Computed values

Hf3O3N2 (Cm, monoclinic) | DFT (r2SCAN) | maximum polar-mode LO frequency ω_LO: 865 cm-1
Ba2LaCu5S6 (C2/m) | DFT (r2SCAN) | maximum polar-mode LO frequency ω_LO: 380 cm-1